First-principles data

Task: estimate the GGA-PBEsol result for CdCoO$_2$ (space group P$\bar{4}$m2, #115).
Answer: volume 13.4 Å3/atom